Formula, Symmetry, Case, Functional, Remark, Result
Pt2 Si1, I4/mmm, "Li_Pt, 1 in 32", GGA-PBEsol, -, D(E) averaged from about 0.4 eV below to about 0.4 eV above EF 0.300 states/eV per atom
C2 Hf1 Ta3, P-3m1, -, SCAN+rVV10, -, D(E) averaged from about 0.4 eV below to about 0.4 eV above EF 0.495 states/eV per atom
Fe1 Pd7, Fm-3m, "neutral N_i, 32-atom cell", r²SCAN, -, D(E) averaged from about 0.4 eV below to about 0.4 eV above EF 0.995 states/eV per atom; DOS spin polarization near EF -38.64 %; net spin magnetisation per cell 21.6 μ_B; highest spin magnetic moment among all atomic sites 3.637 μ_B
La1 Ni1 Pt4, P-31m, -, vdW-DF-cx, -, D(E) averaged from about 0.4 eV below to about 0.4 eV above EF 0.786 states/eV per atom
Ta4 Te10 W1, Cm, -, r²SCAN+rVV10, -, D(E) averaged from about 0.4 eV below to about 0.4 eV above EF 0.569 states/eV per atom
Ag1 Ca2 N1 Rh1, P4/mmm, -, HSE, -, D(E) averaged from about 0.4 eV below to about 0.4 eV above EF 0.311 states/eV per atom
Ag5 Sr1, F-43m, -, LAK, -, D(E) averaged from about 0.4 eV below to about 0.4 eV above EF 0.422 states/eV per atom
ScCu3Ga2, P63/mmc, "Ti substituting for Sc, 1 in 6", r²SCAN+rVV10, -, D(E) averaged from about 0.4 eV below to about 0.4 eV above EF 0.357 states/eV per atom
Nb1 Ti1 Zn4, F-43m, "neutral Ti_Nb, 24-atom cell", HISS, -, D(E) averaged from about 0.4 eV below to about 0.4 eV above EF 0.660 states/eV per atom
Ca3 Pt1 Zn3, P-1, "Ag_Pt, 1 in 4", GGA-PBEsol, -, D(E) averaged from about 0.4 eV below to about 0.4 eV above EF 0.618 states/eV per atom
Ag3 In1 Mg4, P4/mmm, "Cd_In, 1 in 4", GGA-PBEsol, doubtful, D(E) averaged from about 0.4 eV below to about 0.4 eV above EF 0.260 states/eV per atom
Ti5Al2N3, R-3m, -, HSE12, -, D(E) averaged from about 0.4 eV below to about 0.4 eV above EF 0.324 states/eV per atom
Cu2 Hf3 Pt1 Zn3, P31m, "neutral Pt_Zn, 27-atom cell", HSE, -, D(E) averaged from about 0.4 eV below to about 0.4 eV above EF 0.543 states/eV per atom
Sr3 Zn11, C2/m, "neutral V_Zn (site 3 of 4), 28-atom cell", r²SCAN, -, D(E) averaged from about 0.4 eV below to about 0.4 eV above EF 0.424 states/eV per atom
As3 Si1 Ti2, P-4m2, -, HSE, -, D(E) averaged from about 0.4 eV below to about 0.4 eV above EF 0.258 states/eV per atom
Ca2 Pt3 Zn1, R-3m, "neutral H_i, 24-atom cell", GGA-PBEsol, -, D(E) averaged from about 0.4 eV below to about 0.4 eV above EF 0.344 states/eV per atom
Sc7 Y1, Fm-3m, -, r²SCAN, -, D(E) averaged from about 0.4 eV below to about 0.4 eV above EF 1.768 states/eV per atom
Ni3 Si1, Pm-3m, "Au_Si, 11.1% Au", GGA-PBEsol, -, D(E) averaged from about 0.4 eV below to about 0.4 eV above EF 0.896 states/eV per atom
Au3 Ni1, I4/mmm, -, GGA-PBEsol, -, D(E) averaged from about 0.4 eV below to about 0.4 eV above EF 0.735 states/eV per atom
Mn2FePdNi8, Amm2, -, HSE12, "doubtful: the cells may be in different spin or electronic states, so their differences needn't come from the stated change", D(E) averaged from about 0.4 eV below to about 0.4 eV above EF 0.227 states/eV per atom; DOS spin polarization near EF -20.14 %; highest spin magnetic moment among all atomic sites 4.088 μ_B
B2 RuAl, Pm-3m, "Gd substituting for Ru, 25% Gd", HSE, -, D(E) averaged from about 0.4 eV below to about 0.4 eV above EF 0.356 states/eV per atom; DOS spin polarization near EF 6.73 %; net spin magnetisation per cell 7.357 μ_B; highest spin magnetic moment among all atomic sites 7.113 μ_B
Au2 Cu2 Sn1, P4/mbm, "Sb_Sn, 1 in 6", HSE, -, D(E) averaged from about 0.4 eV below to about 0.4 eV above EF 0.216 states/eV per atom
Cr1 W8, I4/mmm, "neutral V_W (14-fold site), 27-atom cell", GGA-PBEsol, -, D(E) averaged from about 0.4 eV below to about 0.4 eV above EF 0.586 states/eV per atom
Mg3Au12In, P4/mmm, -, GGA-PBEsol, -, D(E) averaged from about 0.4 eV below to about 0.4 eV above EF 0.328 states/eV per atom
C1 N5 Nb4 Ti2, P1, "P_N (site 1 of 5), 1 in 15", r²SCAN, -, D(E) averaged from about 0.4 eV below to about 0.4 eV above EF 0.400 states/eV per atom
Ca1 In1 Mg1 Sc1, F-43m, "Li_Mg, 1 in 8", r²SCAN+SOC, -, D(E) averaged from about 0.4 eV below to about 0.4 eV above EF 0.597 states/eV per atom
B1 Mg1, R-3m, "neutral V_B, 52-atom cell", GGA-PBEsol, -, D(E) averaged from about 0.4 eV below to about 0.4 eV above EF 0.206 states/eV per atom
MnP-type WP, Pnma, "Cd_W, 1 in 16", optB88-vdW, -, D(E) averaged from about 0.4 eV below to about 0.4 eV above EF 0.474 states/eV per atom
Au4 Mg2 Sc1 Sr1, R-3m, -, HSE, -, D(E) averaged from about 0.4 eV below to about 0.4 eV above EF 0.432 states/eV per atom
Mg3ZnIn2, P4/mmm, -, MS-B86bl, -, D(E) averaged from about 0.4 eV below to about 0.4 eV above EF 0.381 states/eV per atom
Cu1 In1 Pd1 Rh1, F-43m, -, TASK, -, D(E) averaged from about 0.4 eV below to about 0.4 eV above EF 0.267 states/eV per atom
Cu8 In3 Sn1, Cm, "neutral V_Cu (site 1 of 4), 36-atom cell", r²SCAN, -, D(E) averaged from about 0.4 eV below to about 0.4 eV above EF 0.233 states/eV per atom